We ran PET-OMat-S (machine-learned potential) on SbInF6 (space group #148) (remark: without LO-TO splitting) and found that its top optical phonon is 516 cm⁻¹.

When VPt2Ag (space group P4/mmm) is calculated with DFT (r2SCAN), the calculated band gap is 0.00 eV.